TPSS run on fcc Mg finished: average DOS within approximately ±0.2 eV of the Fermi level = 0.470 states/eV per atom
DFT-LDA run on face-centered cubic Al finished: average DOS within approximately ±0.2 eV of the Fermi level = 0.369 states/eV per atom, mean Fermi speed = 15.12 10⁵ m/s, shear modulus (VRH average) = 36.36 GPa, Young's modulus (Voigt–Reuss–Hill average) = 95.26 GPa, elastic stiffness constant C11 = 128.9 GPa, elastic stiffness constant C12 = 60.89 GPa; vs expt.: shear modulus = 26.2 GPa (high purity, annealed), Young's modulus = 70 GPa (bulk), C11 = 108.2 GPa (fcc), C12 = 60.7 GPa (300 K)
DFT (PBEsol) run on MnP-type NiSi, at 2.5 GPa finished: average DOS within approximately ±0.2 eV of the Fermi level = 0.250 states/eV per atom
LAK run on Mn2FePt3 (Cmmm), on the lattice of Mn2FeNi3 finished: average DOS within approximately ±0.2 eV of the Fermi level = 0.906 states/eV per atom
DFT-LDA run on IrCu3 (Cmmm, no. 65) finished: average DOS within approximately ±0.2 eV of the Fermi level = 0.547 states/eV per atom, mean Fermi speed = 5.193 10⁵ m/s
DFT-LDA run on ZrWN2 (R-3m) finished: average DOS within approximately ±0.2 eV of the Fermi level = 0.487 states/eV per atom, mean Fermi speed = 6.031 10⁵ m/s
WC run on orthorhombic PtSi, at 3 GPa finished: average DOS within approximately ±0.2 eV of the Fermi level = 0.229 states/eV per atom
PW91 run on layered LiNiO2 (R-3m, no. 166), -0.75% biaxial strain in the (0001) plane (remark: doubtful: the average over energy may be far from the value at the Fermi level itself, and can even change the other way) finished: average DOS within approximately ±0.2 eV of the Fermi level = 0.602 states/eV per atom
DFT (PBEsol) run on SiSn (R-3m, no. 166) finished: average DOS within approximately ±0.2 eV of the Fermi level = 0.235 states/eV per atom
rev-vdW-DF2 run on NbSnSe2Te2 (P2/m, no. 10), -4.5% biaxial strain in the (001) plane finished: average DOS within approximately ±0.2 eV of the Fermi level = 0.457 states/eV per atom, E_strained − E_unstrained = 27.73 meV/atom, mean in-plane stress (negative in compression) = -3.743 GPa
LDA (VWN) run on TaMoSeSTe2 (P3m1, no. 156) finished: average DOS within approximately ±0.2 eV of the Fermi level = 0.591 states/eV per atom
r2SCAN meta-GGA run on Pb2TiTaO6 (P4/mmm, no. 123) finished: average DOS within approximately ±0.2 eV of the Fermi level = 0.256 states/eV per atom, degree of spin polarisation around EF = 55.76 %, highest spin moment of any atom = 0.596 μ_B